{"compound": "SnHfS3Se", "space_group": "P-1, No. 2", "system": "N_{S} (site 1 of 3), 1 in 12", "method": "r²SCAN+D3(BJ)", "remark": "doubtful", "substitution energy [eV]": 3.02}